Simulation summary

## Cu$_{2}$SbTe$_{2}$ (P6$_{3}$/mmc, #194)
r2SCAN+rVV10 results
Fermi-level DOS projected onto Cu 3d orbitals (per eV per Cu atom): 0.15
Fermi-level DOS projected onto Sb 5s orbitals (per eV per Sb atom): 0.080
Fermi-level DOS projected onto Sb 5p orbitals (per eV per Sb atom): 0.26
Fermi-level DOS projected onto Te 5s orbitals (per eV per Te atom): 0.012
Fermi-level DOS projected onto Te 5p orbitals (per eV per Te atom): 0.66